First-principles data

[HSE06 hybrid DFT] γ-Si₃N₄ (space group Fd3̄m, cubic): onset of strong absorption (10 per μm) = 7.332 eV, reflectance at 589 nm = 13.10 %, refractive index at 589 nm = 2.134, extinction coefficient at 589 nm = 0.000, refractive index at 193 nm = 2.492, extinction coefficient at 193 nm = 0.032 [experimental value: Si3N4 (amorphous): refractive index 2.05 (298 K)]
[r2SCAN meta-GGA] UPtSn (space group F-43m): density of states within about 0.2 eV of the Fermi level = 2.271 states/eV per atom, mean Fermi velocity = 0.694 10⁵ m/s, spin polarisation near the Fermi level = 95.81 %, largest spin moment on one atom = 1.978 μB
[r2SCAN meta-GGA] Ta₃WGe₃ (space group R3m, rhombohedral): volume = 16.7 Å³ per atom
[RPA@PBEsol] AgPd₅ (space group C2/m, monoclinic) (remark: doubtful: it includes the strain energy of another functional's geometry): energy of formation = -0.01 eV per atom
[PET-MAD-S 1.6 (machine-learned potential)] K₃Mg₂F₇ (space group I4/mmm, tetragonal): bulk modulus = 63 GPa
[GGA-PBEsol] Au5In2 (space group Cccm) (remark: without LO-TO splitting): top optical phonon = 165 cm⁻¹
[r²SCAN0] BaCaAg2As2 (space group P-3m1), -0.75% uniaxial strain along [11-20]: theoretical smallest direct gap = 1.410 eV
[GGA-PBEsol] Na₃RuF₇ (space group Cm, monoclinic): elastic Debye temperature = 262.1 K
[r2SCAN meta-GGA] Ca₂CrTaO₆ (space group C2/m, monoclinic): mean electron mass = 0.73 electron masses
[MACE-MPA-0 (machine-learned potential)] Pb3SiO (space group Pm-3m): lowest optical phonon at the zone centre (negative if imaginary) = -90.06 cm⁻¹
[OFR2] V₂B (space group I4/mcm, tetragonal), at 20 GPa: volume = 9.7 Å³ per atom
[SevenNet-0 (machine-learned potential)] Ti₅Ni₃ (space group P4/mmm, tetragonal): energy of formation = -0.36 eV per atom
[HSE06+BSE] CaTiPb₂O₆ (space group F4̄3m, cubic): median energy of the optical transitions = 6.025 eV
[r2SCAN meta-GGA] La₂Ni₂SnSiAs₂ (space group P4mm, tetragonal), +1% biaxial strain in the (001) plane: lattice constant a = 4.250 Å, lattice constant c = 9.710 Å, density = 6.550 g/cm³, mean distance to the nearest neighbour = 2.582 Å, shortest distance from Sn to its first shell of neighbours = 2.506 Å, longest distance from Sn to its first shell of neighbours = 2.627 Å
[DFT-LDA] C₁₉Cr₂Fe₃O₁₉Sb₂ (space group P1̄, triclinic), -1% uniaxial strain along [010] (remark: doubtful): hole mass (harmonic mean over directions) = 4.000 m_e
[GGA-PBEsol] Al₇Sb₅As₂ (space group R3m, rhombohedral), +2% biaxial strain in the (0001) plane, other dimensions held: hole mass (harmonic mean over directions) = 0.190 m_e, energy relative to the unstrained cell = 8.953 meV/atom, mean in-plane stress, positive in tension = 2.547 GPa